According to r²SCAN, PdCo8 (I4/mmm) (+3% biaxial strain in the (001) plane) has a volume of 11.6 Å³/atom.